Simulation summary

formula	system	method	remark	reaction energy ΔE for taking up the ligand [eV]
fluorinated m-HfO₂(1̄11), F areal density 18.3 × 10¹⁴ cm⁻²	reaction Hf(NMe2)* + F* + Ga(NMe2)3(g) → Hf(NMe2)2* + GaF(NMe2)2(g) at a top Hf atom (originally bonded to 6 F; already out on the surface, 6.3 Å from its lattice site), on a reconstructed surface, cell area 1.31 nm²	rev-vdW-DF2//r2SCAN+rVV10	not checked against measurements; includes a rearrangement of the surface; the surface has many rebuilt forms, and lower ones may exist; the surface is metastable, as it has a lower form	0.28